Computed values

formula & space group & case & functional & total energy per atom referenced to zero strain [meV atom⁻¹] & uniaxial stress (tension positive) [GPa] \\
\hline
ordered Li$_3$OCl$_{0.5}$Br$_{0.5}$ & P4/mmm & uniaxially strained by +2.4% along [001] & PBEsol+D3(BJ) & 1.864 & 2.128 \\